molybdenite (MoS2) in P6_3/mmc, F_S-H_i, 2H polytype, at the measured lattice, charge -1, Cs symmetry, local vibrational mode: the 2nd highest of 4 by DFT (PBEsol) → mode frequency (harmonic) 1102 1/cm
HfN in Fm-3m, free-standing 0.45 nm thick (100) film, 2 atomic layers by r2SCAN meta-GGA → geometry-optimised interlayer separation (layers 1 and 2 from the top) 2.221 Å
amorphous oxide with a metal composition of In:Ga:Zn = 2:1:3, In atom (bonded to 6 O; 3.98 Å from the defect) at an O vacancy holding one H (charge -1; as H on metal; the missing O was bonded to 1 In and 3 Zn; nearest metals In at 1.6 Å, Zn at 2.0 Å, Zn at 2.0 Å, Zn at 2.2 Å and Zn at 3.1 Å) by r2SCAN meta-GGA (remark: such values missed their lab check, which had only other elements; a learned potential made the glass; it may ionize in a larger cell; metals trap two of the electrons, and in HSE06 such forms are almost never as stable as charge +1) → C_Q(¹¹⁵In) 142 MHz, asymmetry parameter η of the electric field gradient tensor 0.04
Ni in Fm-3m, suspended (111)-oriented film, 0.2 nm in thickness,, 1 atomic layer by DFT (PBEsol) (remark: not checked against measurements) → energy per atom relative to the bulk crystal at 0 K 1.497 eV per atom, surface excess energy based on nominal area at 0 K 2.31 J/m2
amorphous Ga-Zn oxide (Ga:Zn = 1:2), Zn atom (bonded to 4 O; 1.84 Å from the defect) at an O vacancy (charge +2; the missing O was bonded to 1 Ga and 2 Zn; nearest metals Zn at 1.8 Å, Ga at 1.9 Å, Zn at 2.2 Å, Ga at 3.1 Å and Zn at 3.4 Å) by r2SCAN meta-GGA (remark: such values missed their lab check; a learned potential made the glass; includes a lasting rearrangement of the glass) → ⁶⁷Zn quadrupole coupling constant (C_Q) 13.7 MHz, asymmetry parameter η of the electric field gradient tensor 0.56
amorphous oxide with a metal composition of In:Ga:Zn = 1:4:1, In atom (with a share of the trapped electrons; neighbours O at 2.05, 2.14, 2.34 and 2.41 Å; nearest metal Ga at 2.78 Å; 1.84 Å from the defect) at an O vacancy (charge 0; the missing O was bonded to 3 In and 1 Ga; nearest metals Ga at 1.6 Å, In at 1.8 Å, In at 2.6 Å, In at 2.7 Å and Ga at 3.2 Å) by HSE06 on r2SCAN geometries (remark: such values missed their lab check, which had only other elements; a learned potential made the glass; the sign means little, as η is near 1) → C_Q(¹¹⁵In) -176 MHz, asymmetry parameter η of the electric field gradient tensor 1
alpha-Al2O3 in R-3c, Hf on Al's site next to interstitial O, charge 0, spin 1/2, about C1 symmetry, nucleus: Al with 7 O at 1.88 to 2.12 Å, 1.98 Å from the atom with the most spin by PBEsol on HSE06 geometries (remark: this charge is never the stable one; the sign means little, as η is near 1) → quadrupole coupling constant CQ(²⁷Al) -2.11 MHz
hexagonal 2H-MoTe2 (P63/mmc) with Te sites 2.08% occupied by S (5.4×10²⁰ dopants/cm³), bulk layered crystal, periodic array of neutral dopants, at the undoped r2SCAN+rVV10 lattice, no spin-orbit coupling by HSE06 on r2SCAN+rVV10 geometries (remark: not checked against measurements) → dopant scattering strength for electrons 0.02 eV from the band edge at scattering vector 0.59 Å⁻¹, as rms matrix element times cell volume 3 eV Å³
NTa in P-6m2, point defect Ge_N by r2SCAN meta-GGA (remark: not checked against measurements; may not be converged with the cell's size) → Ge impurity formation energy, referenced to bulk Ge and N2 7.09 eV
a-SiO2 with an areal fluorine density of 4.1×10¹⁴ cm⁻², etch step (*O)2SiF2 + CF3(g) → (*O)SiF2(CF3) + *O• (CF3• breaking the Si-O back bond, from the Si side; once the site has reacted with 1 HF), at a site where one Si atom starts bonded to F at 1.56, F at 1.57, O at 1.60, O at 1.60 Å, 1.45 nm² cell by rev-vdW-DF2//r2SCAN+rVV10 (remark: not checked against measurements; one patch of a glass that a learned potential made; one site of one small amorphous model; the surface is metastable, as it has a lower form) → initial-state adsorption energy E_ads (negative values indicate binding) -0.18 eV, product energy with respect to the separated reactants 2.16 eV
the reaction SiH(CH3)3* → SiH(CH3)2* + CH3* on Ru(0001) precovered with 5.9 Cl per nm², 1.02 nm² cell by rev-vdW-DF2 (remark: this method missed its lab check on clean surfaces' barriers; the barrier may be too high, as the path starts above the reactants' lowest state; only an estimate, as no saddle converged) → activation energy from the adsorbed reactant 0.67 eV
B4 OZn, Ag_Zn-Ga_Zn, in its lowest form at each charge by HSE06 hybrid DFT (remark: it may have changed its form; not checked against measurements) → (+1/0) charge transition level above the VBM at -2% biaxial strain in the (001) plane 0.789 eV
a-InGaZnO4 (6.9 OH/nm²), adsorbed product of the step O-H* + O-Zr(C5H5)(NMe2)2* → (O)2Zr(C5H5)(NMe2)* + HNMe2 (earlier: ZrCp(NMe2)3 binds at O-H and loses NMe2 as HNMe2), coverage 0.86 per nm² by r2SCAN on r2SCAN+rVV10 geometries (remark: one small patch, and a learned potential made the glass; the surface is metastable, as it has a lower form; the product may have lower forms) → ΔE_vac relative to the adsorbate-free surface -0.58 eV
zinc-blende CdTe in F-43m, vacancy of Te next to interstitial H, charge -1, C2v symmetry by r2SCAN meta-GGA (remark: the cell may be too small) → mean bond length d_H–Cd from the defect H to its 2 nearest Cd atoms (64-atom host supercell, 1×1×1 k-mesh) 1.915 Å, net spin magnetic moment 0 Bohr magnetons
cassiterite (O2Sn), Sb_Sn-v_Sn, charge -2, spin 1/2, about C1 symmetry, nucleus: Sn with 6 O at 2.02 to 2.08 Å, 2.06 Å from the atom with the most spin by DD-PBE0 on HSE06 geometries (remark: not fully relaxed; the isotropic part lacks core polarization) → Fermi contact term of the ¹¹⁹Sn hyperfine interaction 246 MHz, anisotropic part (A∥ − a)/2 of the ¹¹⁹Sn hyperfine interaction 5.27 MHz
3C-CSi in F-43m, point defect Mn_Si, neutral, 3 unpaired electrons, 1e20 defects/cm³ by r2SCAN + T-matrix and Boltzmann transport (remark: this method missed its lab check; leaves out scattering by the defect's spin or reorientation; rough, as its electronic state depends on the k-points; rough, as an atom is too loosely held to be harmonic; sensitive to a small gap between the defect's levels) → average phonon-defect scattering rate at 2 THz due to force-constant changes only 510 ns⁻¹, average phonon-defect scattering rate at 3 THz due to force-constant changes only 230 ns⁻¹, average phonon-defect scattering rate at 4 THz due to force-constant changes only 180 ns⁻¹, average phonon-defect scattering rate at 6 THz due to force-constant changes only 140 ns⁻¹, average phonon-defect scattering rate at 8 THz due to force-constant changes only 140 ns⁻¹, average phonon-defect scattering rate at 12 THz due to force-constant changes only 66 ns⁻¹